DFT results

Crystal; Symmetry; System; Method; Nearest-neighbor P-Mg distance (charge state -3) [angstrom]; Displacement of P from the lattice site in charge state -3 [angstrom]
cubic Mg3CdTe4; P-43m; phosphorus at the cadmium position (P_Cd), ordered alloy; DD-RSH-CAM; 2.41; 2.42